First-principles data

r2SCAN+rVV10 run on ZnSb2O6(100) with a NbP(001) overlayer finished: smallest cross-interface atomic separation = 1.87 Å, interface dipole barrier = -1.80 eV
r2SCAN+rVV10 run on P6/mmm SrPd5(10-10) on P-4m2 AlInAs2(100) [zincblende (110)] finished: smallest cross-interface atomic separation = 2.35 Å, interface dipole barrier = 0.643 eV
r2SCAN+rVV10 run on K3Sb(0001) with a Pt(111) overlayer finished: smallest cross-interface atomic separation = 2.57 Å, interface dipole barrier = 4.52 eV
r2SCAN+rVV10 run on P-3m1 PtSe2(0001) on R-3m LaCuO2(01-12) finished: smallest cross-interface atomic separation = 2.96 Å, interface dipole barrier = 0.749 eV
r2SCAN+rVV10 run on YPtSb(110) with a Hf3Ge2(111) overlayer finished: smallest cross-interface atomic separation = 2.51 Å, interface dipole barrier = 0.251 eV
r2SCAN+rVV10 run on P-4m2 InGaAs2(001) [zincblende (100)] on Fd-3m Si(100) finished: smallest cross-interface atomic separation = 2.41 Å, interface dipole barrier = -0.840 eV
r2SCAN+rVV10 run on ZnSiO3(100) with a cubic C(111) overlayer finished: smallest cross-interface atomic separation = 1.42 Å
r2SCAN+rVV10 run on GaAs(100) with a MnPt(001) overlayer finished: smallest cross-interface atomic separation = 2.52 Å
r2SCAN+rVV10 run on Pr2O2S(01-11) with a CrB(111) overlayer finished: smallest cross-interface atomic separation = 1.97 Å, interface dipole barrier = 1.75 eV
r2SCAN+rVV10 run on C2/c Li3TaO4(001) on Fd-3m Si(100) finished: smallest cross-interface atomic separation = 1.69 Å, interface dipole barrier = -2.04 eV
r2SCAN+rVV10 run on P4/nmm InBi(001) on R-3m MgCN2(01-12) finished: smallest cross-interface atomic separation = 3.41 Å, interface dipole barrier = -0.232 eV
r2SCAN+rVV10 run on MoO3(100) with a Cr3Si(110) overlayer finished: smallest cross-interface atomic separation = 1.79 Å, interface dipole barrier = -2.32 eV